Simulation summary

* UO2Cl2·H2O (space group P21/m): r2SCAN+rVV10 formation enthalpy -2.05 eV per atom [experimental value: formation enthalpy = -381.8 kcal/mol for UO2Cl2(H2O) (298 K)]
* AgScZrTiTe6 (space group P312): DFT-r2SCAN formation enthalpy -0.91 eV per atom
* CsAuGa2S4 (space group P2/m): r2SCAN+rVV10 formation enthalpy -0.85 eV per atom
* ReAg6Al2 (space group I4/mmm): DFT-PBEsol formation enthalpy -0.04 eV per atom
* RbPb26Se26F (space group Cm): HSEsol formation enthalpy -0.66 eV per atom
* TmZrGa4 (space group Imm2): DFT-r2SCAN formation enthalpy -0.65 eV per atom
* CuAlBPN4 (space group I-4): DFT-r2SCAN formation enthalpy -0.73 eV per atom
* LiCuO2 (space group C2/m): r2SCAN+U+rVV10 formation enthalpy -1.22 eV per atom
* LaIr5 (space group Imma): DFT-r2SCAN formation enthalpy -0.39 eV per atom
* Pd2Ga2Al (space group P-3m1): DFT-r2SCAN formation enthalpy -0.64 eV per atom
* Nd2PdO4 (space group P21/c), ISPIN = 1: DFT-r2SCAN formation enthalpy -2.80 eV per atom
* LaDyO2Cl2 (space group P4/nmm): r2SCAN+rVV10 formation enthalpy -3.55 eV per atom
* Ba2AgInTe4 (space group I-42m): r2SCAN+rVV10 formation enthalpy -1.20 eV per atom
* Ca3Sc4O9 (space group C2/m): DFT-PBEsol formation enthalpy -3.40 eV per atom
* Cu9Al (space group Amm2): DFT-r2SCAN formation enthalpy -0.04 eV per atom
* Ba3Sr2Sn4O13 (space group P4/mmm): r2SCAN+rVV10 formation enthalpy -2.61 eV per atom
* Sb2S3 (space group R-3m): HSE06+D3 formation enthalpy -0.22 eV per atom [experimental value: Sb2S3 (stibnite, Pnma): formation enthalpy = -151.4 kJ/mol (298.15 K)]
* CaAg5Al7 (space group Imm2): DFT-r2SCAN formation enthalpy -0.15 eV per atom
* cupric chromate (space group P-1): r2SCAN+U+rVV10 formation enthalpy -1.31 eV per atom
* Sr3Ga2O6 (space group I4/mmm): DFT-r2SCAN formation enthalpy -2.65 eV per atom
* Ag6CrCl8 (space group I4/mmm): DFT-r2SCAN formation enthalpy -0.78 eV per atom
* Fe5Ga2Al (space group I4/mmm): DFT-r2SCAN formation enthalpy -0.07 eV per atom
* Zn10Ti19O48 (space group P1): DFT-HSE06 formation enthalpy -2.76 eV per atom
* Hf4AgHg (space group P4/mmm): r2SCAN+rVV10 formation enthalpy -0.15 eV per atom